RPBE on rescaled r2SCAN geometries run on TiSi2 (Cmcm), P trapped at a vacancy of Ti, P next to 8 Si, including the vacancy's formation, P taken from PH3 with release of H2, removed Ti referred to the pure element (remark: not checked against measurements) finished: solution energy E_sol excluding zero-point energy = 4.18 eV, solution energy including r2SCAN zero-point energy = 4.00 eV
DFT-r2SCAN run on hexagonal N6Ta5 (P63/mcm, no. 193), point defect Y_Ta, the lowest of the inequivalent sites (remark: not checked against measurements; the ideal crystal is unstable in this method) finished: heat of solution of yttrium (references: bulk Y and bulk Ta) = -1.40 eV
PBEsol on r2SCAN geometries run on cubic RuTi (Pm-3m, no. 221), point defect Ge_Ru, rich limits set by the pure elements or spontaneous vacancies, ignoring other compounds (remark: not checked against measurements) finished: dissolution energy of Ge from bulk Ge (Ru-rich) = 0.96 eV, dissolution energy of Ge from bulk Ge (Ti-rich) = -0.55 eV
DFT-r2SCAN run on interstitial Be atom in organosilicate glass (SiCOH) with 25% CH2 bridges, charge +1, Fermi level at mid-gap, mean over cells' lowest sites (remark: not checked against measurements; the glass is a bond-switching model) finished: solution energy with respect to elemental bulk Be = 2.07 eV, solution energy relative to a free Be atom = -1.73 eV
RPBE on r2SCAN geometries run on hexagonal NNb (P-6m2, no. 187), point defect Rh_Nb, rich limits set by the pure elements or spontaneous vacancies, ignoring other compounds (remark: not checked against measurements) finished: dissolution energy of Rh from bulk Rh (Nb-rich) = 3.48 eV, dissolution energy of Rh from bulk Rh (N-rich) = 1.57 eV
r2SCAN on r2SCAN+rVV10 geometries run on amorphous SiOₓ with x = 1.75 (modelled as Si40O70), one He atom, at one cell's lowest site, centred 3.09 Å from the nearest atom of the undisturbed glass, closest contact He to O 3.10 Å (remark: not checked against measurements; the glass is a bond-switching model) finished: E_sol (vs. free gas, < 0 if bound) = -0.01 eV
HSE06 on r2SCAN geometries run on added Co atom in a-Y2O3, charge 0, mean over cells' lowest sites (remark: not checked against measurements; a learned potential made the glass; the glass settled further in some cells) finished: solution energy relative to a free Co atom = -1.87 eV
PBEsol on r2SCAN geometries run on cubic NiSi2 (Fm-3m, no. 225), vanadium substitutional on Si, rich limits set by the pure elements or spontaneous vacancies, ignoring other compounds (remark: not checked against measurements) finished: dissolution energy of V from bulk V (Ni-rich) = -0.14 eV, dissolution energy of V from bulk V (Si-rich) = 0.54 eV